{"formula": "Ru(EtCp)2 adsorbed on bare wurtzite ZnO(10-10)", "case": "coverage 0.54 per nm², intact", "xc": "r2SCAN+rVV10", "shortest bond from adsorbate Ru to surface Zn [Å]": 2.85, "largest change in Ru-C bond length on adsorption [Å]": 0.047, "largest change in C-C bond length on adsorption [Å]": 0.015}
{"formula": "RuCl2(CO)3(ads) on Zn-precovered Ru(0001) with an Zn areal density of 15.7 × 10^14 cm⁻²", "case": "1.02 nm² cell", "xc": "rev-vdW-DF2", "remark": "it may split as it lands", "shortest bond from adsorbate Ru to surface Zn [Å]": 2.76, "shortest bond from adsorbate Cl to surface Zn [Å]": 2.39, "longest Ru-C bond length within the adsorbate [Å]": 1.95, "longest C-O bond length within the adsorbate [Å]": 1.16, "Ru-Cl bond length within the adsorbate [Å]": 2.49}